PET-OMat-S (machine-learned potential) gives PbZnSSe [P4/mmm, tetragonal] a C44 of 19.21 GPa, a ν (Hill average) of 0.287, a longitudinal wave velocity of the polycrystalline aggregate of 3.708 km/s, a transverse acoustic velocity v_T in polycrystalline form of 2.027 km/s and a θ_D from elastic constants of 233.9 K.
DFT (PBEsol) predicts that perovskite MgGeO3 [Pnma, orthorhombic] (+1.5% uniaxial strain parallel to [001]) has an average electron effective mass of 0.38 m_e.